Computed values

formula	space group	system	functional	remark	result
rhombohedral AuCrO2 (gold chromium oxide)	R-3m	-	r²SCAN + SOC	-	MAE density -0.43 MJ/m³; magnetic anisotropy energy (MAE) -0.13 meV per magnetic atom
monoclinic AgBi2S3Cl	P21/m	-	HSE06 + SOC	-	Seebeck coefficient at zero doping and T = 600 K -5 μV K⁻¹
monoclinic LiNb3O8 (lithium niobium oxide)	P21/c	n-type carriers	HSE06 + SOC	-	maximum PF/τ at 600 K 9.9 ×10¹⁰ W/(m K² s); maximum PF/τ at 900 K 11 ×10¹⁰ W/(m K² s)
tetragonal Ba2Ir2SnSi (barium iridium tin silicide)	P4mm	-	r²SCAN+rVV10	-	theoretical band gap Eg 0.00 eV
trigonal LiCr2TiSe6 (lithium chromium titanium selenide)	P-3m1	neutral vacant Cr site, Cr-rich limit	r²SCAN+rVV10	ends as Li on Cr's site, 4.8 Å from a vacancy of Li	formation energy E_f 3.95 eV
orthorhombic Sc2MgZr4 intermetallic	Cmmm	-	DFT (r2SCAN)	-	number of electrons per f.u. not assigned to any atom 0.07
monoclinic SrTaF7 (strontium tantalum fluoride)	P21/m	Ta on the Sr site	r²SCAN with HSE06 band edges	further charges may be stable	(+2/+1) charge transition level below the CBM 1.49 eV
RaHg4F12	Im-3m	-	DFT (r2SCAN)	-	volume-normalised absorption cross-section of a small spherical particle in water over 400–700 nm 3.8 μm²/μm³; volume-normalised absorption cross-section of a small spherical particle in water over 700–1350 nm 42 μm²/μm³
orthorhombic Bi2S2ICl	Pmm2	-	r²SCAN shifted to the HSE06 gap + SOC	-	direct absorption coefficient at 589 nm 29 per μm
hexagonal TiAuZn intermetallic	P63/mmc	197Au Mössbauer resonance	DFT (r2SCAN)	-	Au quadrupole splitting 2.95 mm/s; gold electric field gradient (Vzz) 27.8 ×10²¹ V/m²
Hf(10-10)/single-layer Bi2Se3 junction	-	-	r²SCAN+rVV10 with HSE06 band edges	the sheet didn't stay whole; this method failed a lab check: a barrier's change between two contacts, against spectra	n-SBH -0.526 eV
tetragonal CrMn2Pd9 intermetallic	P4/mmm	-	r²SCAN + SOC	-	MAE density -0.097 MJ/m³; magnetic anisotropy energy (MAE) -0.036 meV per magnetic atom
monoclinic ZnTi(BO3)2	P21/c	Co on the Zn site, at the chemical potential limit most favorable to the defect	r²SCAN with HSE06 band edges	further charges may be stable; Its formation energy is below zero at every Fermi level, so either the crystal takes up this defect in bulk, or a competing phase that would limit it isn't listed	defect formation energy at mid-gap -0.18 eV
orthorhombic Fe3Ni3Pd2 intermetallic	Pmmm	-	r²SCAN + SOC	-	MAE density 0.41 MJ/m³; magnetic anisotropy energy (MAE) 0.042 meV per magnetic atom; anisotropy field 0.72 T; hardness parameter κ 0.50; upper bound on (BH)_max 413 kJ/m³
monoclinic MnScInTe3 (manganese scandium indium telluride)	P21/m	-	DFT (r2SCAN)	-	TN 41 K; T_ord (mean field) 467 K; magnon band width 31 meV
magnetoplumbite-type CaAl12O19	-	valence-band holes	HSE06 + SOC	-	S (600 K, doping 1e+18 cm⁻³) 622 μV K⁻¹; S (600 K, doping 1e+19 cm⁻³) 424 μV K⁻¹; S (600 K, doping 1e+20 cm⁻³) 226 μV K⁻¹; S (600 K, doping 1e+21 cm⁻³) 40 μV K⁻¹